Calculated properties

Compound; Symmetry; System; Functional; Remark; Result
ordered In0.5Ga0.5AlS3; P-3m1, trigonal; -; SCAN; -; hole effective mass (harmonic mean over directions) 0.414 m0
ZrSi3O8; Fmm2, orthorhombic; ε_biax = +3% in the (100) plane; PBEsol; doubtful; hole effective mass (harmonic mean over directions) 1.767 m0
K2NaAlF6; Fm-3m, cubic; ε_biax = -1% in the (111) plane; r²SCAN; doubtful; hole effective mass (harmonic mean over directions) 3.568 m0
Mg2CdZnO4; Imm2; -; PBE; -; "hole effective mass (harmonic mean over directions) 0.758 m0; total energy minus that of the P4mm configuration in which 29% of pairs are unlike -1.848 meV atom⁻¹"
CaCuF4; I4/mcm, tetragonal; same cell size and shape as CaFeF4; PBEsol; doubtful; hole effective mass (harmonic mean over directions) 2.752 m0
GeSi2N4; P2_1/m, monoclinic; -; PBE; -; hole effective mass (harmonic mean over directions) 1.150 m0
ordered Bi2Se0.5Te2.5; -; freestanding sheet, +1% uniaxial strain along the shortest lattice vector; PBE; doubtful; hole effective mass (harmonic mean over directions) 0.729 m0
CaMgNH; I4_1md, tetragonal; -; LDA; doubtful; hole effective mass (harmonic mean over directions) 1.334 m0
Sr2ZrTiO6; Pmm2; -; r²SCAN; doubtful; hole effective mass (harmonic mean over directions) 1.372 m0
LuNbO4; Cmmm, orthorhombic; -; RPBE; doubtful; hole effective mass (harmonic mean over directions) 3.782 m0
Mg2Zn3O5; Cm; -; PBEsol+D3(BJ); -; hole effective mass (harmonic mean over directions) 0.776 m0
GeSi2O6; C222, orthorhombic; -; PW91; doubtful; hole effective mass (harmonic mean over directions) 3.116 m0
SnSi2O6; C2, monoclinic; same cell size and shape as TiSi2O6; PBE; -; hole effective mass (harmonic mean over directions) 2.885 m0
Cs2YAgF6; Fm-3m; +1.5% biaxial strain in the (110) plane; PBE; doubtful; hole effective mass (harmonic mean over directions) 2.438 m0
orthorhombic ZnGeN2; Pna2_1, orthorhombic; ε_biax = -1% in the (001) plane; PBE+D3; -; "hole effective mass (harmonic mean over directions) 0.468 m0; strain energy E_s 2.761 meV atom⁻¹; ⟨σ_∥⟩ (tension positive) -3.841 GPa"
ordered In0.2Al0.8P0.6As0.4; R3m, rhombohedral; ε_biax = +0.8% in the (0001) plane; PBE; -; "hole effective mass (harmonic mean over directions) 0.291 m0; strain energy E_s 1.406 meV atom⁻¹; ⟨σ_∥⟩ (tension positive) 1.230 GPa"
cubic Sr2ZnMoO6; -; ε_biax = -2% in the (110) plane; PBE; doubtful; hole effective mass (harmonic mean over directions) 0.705 m0
Mg2Zn2S3Se; Amm2; -; PBE; -; hole effective mass (harmonic mean over directions) 0.503 m0
GaAl2PAs2; I-4m2, tetragonal; -; PBE+D3(BJ); -; "hole effective mass (harmonic mean over directions) 0.226 m0; Hill-averaged shear modulus G_H 42.85 GPa; modulus of elasticity (Hill average) 108.5 GPa; second-order elastic constant C11 143.8 GPa; second-order elastic constant C12 31.21 GPa"
Na3SbO4; P-43n; +1% biaxial strain in the (111) plane; PBEsol; -; "hole effective mass (harmonic mean over directions) 3.164 m0; strain energy E_s 0.262 meV atom⁻¹; ⟨σ_∥⟩ (tension positive) 0.318 GPa"
B3PAsSb; P3m1, trigonal; -; PBE; -; "hole effective mass (harmonic mean over directions) 0.268 m0; Hill-averaged shear modulus G_H 112.8 GPa; modulus of elasticity (Hill average) 258.6 GPa; second-order elastic constant C11 278.8 GPa; second-order elastic constant C12 47.10 GPa"
AlB3N4; Imm2; at 1.5 GPa; rev-vdW-DF2; doubtful; hole effective mass (harmonic mean over directions) 1.125 m0
Mg2Cd4Se3Te3; P3m1; -; r²SCAN; doubtful: the differences between the cells may be largely numerical noise or rounding; hole effective mass (harmonic mean over directions) 0.343 m0
ordered In0.4Ga0.6P0.8As0.2; Imm2, orthorhombic; ε_biax = -1.6% in the (010) plane; PBE; -; "hole effective mass (harmonic mean over directions) 0.141 m0; strain energy E_s 5.617 meV atom⁻¹; ⟨σ_∥⟩ (tension positive) -2.342 GPa"